DFT results

TaSi3C4 in Pm, at 3 GPa by r²SCAN => density of states N(E) averaged over approximately EF ± 0.2 eV 0.267 states/eV per atom
Mn₂AlAs₃ in P6̄m2, #187, at 6 GPa by GGA-PBEsol (remark: doubtful: the run may have ended in a false, metastable or unconverged electronic or spin state) => density of states N(E) averaged over approximately EF ± 0.2 eV 0.846 states/eV per atom, DOS spin polarization near EF -41.47 %, largest single-site spin moment (m_max) 2.519 μ_B
ThCu₂Ge₂ in P4/nmm, #129 by r2SCAN+SOC => density of states N(E) averaged over approximately EF ± 0.2 eV 0.259 states/eV per atom
AuAg in R3̄m, #166 by GGA-PBE => density of states N(E) averaged over approximately EF ± 0.2 eV 0.290 states/eV per atom, Fermi-surface average of vF 13.19 10⁵ m/s
Au₃Pd₄Sn₂ in P3̄m1, #164, on the lattice of Au3In4Sn2 by SCAN => density of states N(E) averaged over approximately EF ± 0.2 eV 0.397 states/eV per atom
In in P63/mmc by WC+SOC => density of states N(E) averaged over approximately EF ± 0.2 eV 0.412 states/eV per atom
Zr₂Ti₂NbN₅ in C2/m, #12 by LDA (VWN) => density of states N(E) averaged over approximately EF ± 0.2 eV 0.395 states/eV per atom
β1-NiZn by r²SCAN => density of states N(E) averaged over approximately EF ± 0.2 eV 0.287 states/eV per atom, Fermi-surface average of vF 7.993 10⁵ m/s